Computed values

At the SCAN level, In substituting for Ge in ilmenite-type MnGeO3 (space group R-3) (1 in 8) (remark: doubtful: it includes the strain energy of another functional's geometry) shows a substitution energy of 0.78 eV. According to r2SCAN, a boron substitutional on silicon (B(Si)) (site 1 of 2) in SnSi₂Ge₃ (space group Pmn2₁) (1 out of 8) (remark: doubtful) has a substitution energy of 0.91 eV. According to PBE, a germanium substitutional on aluminum (Ge(Al)) in TlAlF₄ (space group I4/mcm) (1 out of 4) has a substitution energy of 6.44 eV. At the PBE level, an antimony substitutional on tin (Sb(Sn)) (next to 3 Ge and 1 Si) in Sn₂Ge₅Si (space group P3m1) (1 out of 8) (remark: doubtful: it includes the strain energy of another functional's geometry) shows a substitution energy of 0.36 eV. According to MACE-MPA-0+D3(BJ) (machine-learned potential), an indium substitutional on tin (In(Sn)) in TiSnO₄ (space group I4̄m2) (1 out of 5) has a substitution energy of 1.53 eV. According to MACE-MPA-0+D3(BJ) (machine-learned potential), a sodium substitutional on lithium (Na(Li)) (next to 5 Li and 4 N) in Li₁₆Nb₂N₈O (space group R3̄) (1 out of 16) has a substitution energy of 1.55 eV. According to PBEsol, a copper substitutional on silver (Cu(Ag)) in CoAgAl₂ (space group P4/mmm) (at a (001) biaxial strain of -3% (ordered structure's axes), site fraction 1/8) has a substitution energy of -0.08 eV. According to LDA, Sn substituting for In in LiInOTe (space group Pmm2) (1 in 8) has a substitution energy of 0.13 eV. At the PET-OMat-S (machine-learned potential) level, an iron substitutional on nickel (Fe(Ni)) (site 1 of 2) in CoNi₃Si₈ (space group Cmmm) (1 out of 6) shows a substitution energy of -0.20 eV. According to SevenNet-0 (machine-learned potential), a cerium substitutional on silicon (Ce(Si)) (4-fold site) in GeSi₅N₈ (space group R3̄m) (1 out of 20) has a substitution energy of 0.57 eV. According to r2SCAN, a selenium substitutional on phosphorus (Se(P)) in GaAl₂PAs₂ (space group Cm) (1 out of 6) (remark: doubtful) has a substitution energy of 0.83 eV. According to PBEsol, an aluminum substitutional on mercury (Al(Hg)) in KHgAs (space group P6₃/mmc) (1 out of 8) has a substitution energy of 0.32 eV. At the PBEsol level, a sulfur substitutional on carbon (S(C)) in Hf₂TiCN₂ (space group P3m1) (1 out of 4) shows a substitution energy of 0.16 eV. According to PBEsol, a silicon substitutional on gallium (Si(Ga)) in InGa₂As₂Sb (space group Cm) (at a (001) biaxial strain of -1% (ordered structure's axes), site fraction 1/10) (remark: doubtful) has a substitution energy of 0.94 eV. At the SevenNet-0+D3(BJ) (machine-learned potential) level, an antimony substitutional on tin (Sb(Sn)) in 2H-SnS₂ (1 out of 9) shows a substitution energy of 0.78 eV. According to PBEsol, a gallium substitutional on platinum (Ga(Pt)) in CoPtSi₂ (space group Pmn2₁) (1 out of 8) has a substitution energy of 2.48 eV. At the SevenNet-l3i5 (machine-learned potential) level, Zr substituting for Ti in LiTiO2 (space group I41/amd) (1 in 8) shows a substitution energy of 0.18 eV. According to PBEsol, Bi substituting for Pb (site 1 of 5) in Pb5S3SeTe (space group R3m) (1 in 20) has a substitution energy of 0.77 eV. According to rVV10, a bismuth substitutional on tellurium (Bi(Te)) in Ge₄S₂SeTe (space group Pm) (1 out of 4) has a substitution energy of 1.09 eV. According to PET-MAD-S 1.6 (machine-learned potential), Al substituting for Si (3-fold site) in Si2CGe (space group R3m) (1 in 14) has a substitution energy of -1.53 eV. At the PET-OMat-S (machine-learned potential) level, Sc substituting for Ca in CaPtSi3 (space group I4mm) (1 in 5) shows a substitution energy of 0.42 eV. At the PET-MAD-S 1.6 (machine-learned potential) level, Sb substituting for Nb in NbWTe4 (space group P-6m2) (1 in 4) (remark: doubtful: it includes the strain energy of another functional's geometry) shows a substitution energy of 2.63 eV. According to PBE+D3(BJ), W substituting for Mo (next to 6 Se) in Mo2SSe3 (space group P3m1) (1 in 8) has a substitution energy of 0.36 eV. At the PBE+D3(BJ) level, a tellurium substitutional on iodine (Te(I)) (site 1 of 2) in beta-BiI (1 out of 12) (remark: doubtful) shows a substitution energy of 1.16 eV. According to MACE-MPA-0 (machine-learned potential), a lithium substitutional on zinc (Li(Zn)) in cubic ZnSe (1 out of 16) has a substitution energy of -0.55 eV. According to PBE, Si substituting for Sb (next to 3 B and 1 Ga) in GaBSb2 (space group R3m) (1 in 14) (remark: doubtful: it includes the strain energy of another functional's geometry) has a substitution energy of 0.00 eV. According to PBE+D3(BJ), a niobium substitutional on molybdenum (Nb(Mo)) in WMoSSe₃ (space group P3m1) (1 out of 4) has a substitution energy of -0.67 eV. According to PET-OMat-S (machine-learned potential), a substitutional scandium dopant (Sc(Nb)) in body-centered cubic Nb (1 out of 32) has a substitution energy of 0.66 eV. According to r2SCAN, a gold substitutional on copper (Au(Cu)) in MoIrCuAl₆ (space group Cm) (1 out of 4) has a substitution energy of -0.77 eV. According to PBE, V substituting for Ga in GaF3 (space group R-3c) (1 in 8) has a substitution energy of -0.93 eV. According to PBE, Ni substituting for Cu in MgCu2 (space group Fd-3m) (1 in 16) has a substitution energy of -0.09 eV. According to PET-OMat-S (machine-learned potential), a cobalt substitutional on manganese (Co(Mn)) in B2 PdMn (space group Pm3̄m) (1 out of 16) has a substitution energy of 0.81 eV.